Computed values

AgScO2 (P6_3/mmc) by PET-OMat-S+D3(BJ) (machine-learned potential) -> κl,avg (300 K) 19.94 W m-1 K-1, lattice thermal conductivity perpendicular to the c axis at 300 K 18.48 W m-1 K-1, phonon thermal conductivity along the c-axis at 300 K 22.86 W m-1 K-1, directionally averaged lattice thermal conductivity at 300 K without isotope scattering 20.03 W m-1 K-1
Y2ZnGe3 (P-6m2) by DFT (LDA) -> average DOS within approximately ±0.2 eV of the Fermi level 0.291 states/eV per atom
NiAlP (F-43m) by DFT (PBEsol) -> V/N 13.3 A^3/atom
Mg4GaSn (P4/mmm) by DFT (LDA) -> calculated band-gap energy 0.00 eV
V2NiPt2Pd (Pmm2) by r2SCAN+rVV10 (remark: doubtful: it includes the strain energy of another functional's geometry) -> V2Pt3Pd–V2Ni3Pd mixing energy (Pmm2 endmembers as reference) -19.62 meV atom⁻¹
ordered In0.25Al0.75P (P3m1) by DFT (r2SCAN) -> lowest optical phonon frequency at Γ (imaginary shown as negative) 61.00 1/cm, average high-frequency dielectric constant 7.792, directionally averaged long-wavelength refractive index 2.791, birefringence (ne − no) 0.079
TaNbCuAl3 (R3m), uniaxial [1-100] strain of +1% by PET-MAD-S 1.6 (machine-learned potential) (remark: without LO-TO splitting) -> ω_max(Γ) 535 1/cm
MgZnSe2 (R3m), -3.6% biaxial strain in the (0001) plane, other dimensions held by GW (G0W0@PBE) -> calculated band-gap energy 3.16 eV
Fe3Sn2Pb (P-6m2) by DFT (r2SCAN) (remark: without LO-TO splitting) -> ω_max(Γ) 252 1/cm
WC-type molybdenum phosphide, (11-20) plane strained biaxially by -3% by mTASK -> average DOS within approximately ±0.2 eV of the Fermi level 0.365 states/eV per atom, average vF 6.597 10⁵ m/s
In2Ga2SSe3 (Pm) by HSE06+D3(BJ) (remark: without LO-TO splitting) -> ω_max(Γ) 314 1/cm
Cu2InGaS4 (I-4) by HISS -> calculated minimum direct band gap 2.385 eV
Sr2AgSn (C2) by DFT (PBEsol) -> average DOS within approximately ±0.4 eV of the Fermi level 0.728 states/eV per atom, maximum zone-centre phonon frequency ω_max of the modelled cell 141.9 1/cm
ordered LaZn0.5Cd1.5 (P-6m2) by DFT (PBEsol) -> average DOS within approximately ±0.4 eV of the Fermi level 0.721 states/eV per atom, G_VRH 29.10 GPa, E_Hill 74.04 GPa, maximum zone-centre phonon frequency ω_max of the modelled cell 149.1 1/cm, LaCd2–LaZn2 mixing energy (P6/mmm endmembers as reference) 20.55 meV atom⁻¹, VRH Poisson's ratio 0.272
Sr2Ca2Mg2AsP3 (Cm) by DFT (r2SCAN) -> lowest optical phonon frequency at Γ (imaginary shown as negative) 84.16 1/cm
Hf3TiCN3 (Pm-3m) by DFT (PBEsol) -> bulk elastic modulus 280 GPa
SnMoS4 (Cm) by rVV10 -> V/N 21.4 A^3/atom
HfPdCuSn2 (I-4m2) by PET-OMat-S (machine-learned potential) -> lowest optical phonon frequency at Γ (imaginary shown as negative) 47.46 1/cm
InAl2GaAs2Sb2 (Pm), -0.75% biaxial strain in the (010) plane by DFT (r2SCAN) -> V/N 27.0 A^3/atom
CoSi2Al6 (P-62m), on the lattice of CoGa2Al6 by BEEF-vdW -> average DOS within approximately ±0.2 eV of the Fermi level 0.359 states/eV per atom
Ta2Zr4C3 (P3m1) by SevenNet-0 (machine-learned potential) -> single-crystal elastic constant C44 37.40 GPa, VRH Poisson's ratio 0.353, aggregate compressional wave velocity VP 5.187 km s⁻¹, polycrystalline shear wave velocity 2.475 km s⁻¹, ΘD (elastic) 328.3 K
Al2PSb (R3m) by DFT (r2SCAN) -> a-axis lattice constant 4.113 Å, c lattice constant 20.28 Å, theoretical density 3.467 g/cm^3, average nearest-neighbor distance 2.452 Å, smallest first-neighbour distance of antimony 2.592 Å, maximum first-shell Sb–neighbour separation r_max 2.662 Å
InAl2P3 (Imm2) by DFT (PBEsol) (remark: doubtful) -> electron effective mass 0.33 m_e
AgInSb (Ima2) by DFT (r2SCAN) -> formation enthalpy 0.08 eV per atom
PrNiSi (P4/nmm) by PBEsol+DMFT -> largest screened d-shell local moment in the paramagnetic phase 0.075 Bohr magnetons, max. d-shell μ_inst 1.000 Bohr magnetons, quasi-particle mass in units of the bare band mass 1.135
MgAg2SiSe4 (I-42m) by PET-MAD-S 1.6 (machine-learned potential) (remark: without LO-TO splitting) -> ω_max(Γ) 408 1/cm
MgB2Se2S2 (Cm) by r2SCAN+D3(BJ)-ATM (remark: doubtful: it includes the strain energy of another functional's geometry) -> MgB2S4–MgB2Se4 mixing energy (I4/m endmembers as reference) 6.927 meV atom⁻¹
Au2CuSbS4 (I-42m) by DFT (r2SCAN) (remark: without LO-TO splitting) -> ω_max(Γ) 285 1/cm
VMnSe2 (P-4m2) by rVV10 -> formation enthalpy -0.45 eV per atom
BaZn2Si (R-3m), on the lattice of BaCu2Si by r2SCAN+rVV10 -> calculated band-gap energy 0.00 eV
CaScTeSe (R3m), at the lattice parameters of CaYTeSe by DFT (PBEsol) -> average DOS within approximately ±0.2 eV of the Fermi level 0.571 states/eV per atom, average vF 3.879 10⁵ m/s, intraband plasma frequency ωp (isotropic average) 3.305 eV, ωp (basal plane) 3.619 eV, c-axis Drude plasma frequency 2.567 eV, directionally averaged resistivity–mean free path product 20.19 10⁻¹⁶ Ω m²
FePt2Ni (P4/mmm), uniaxial [001] strain of -1.5% by HSEsol -> lowest optical phonon frequency at Γ (imaginary shown as negative) 112.7 1/cm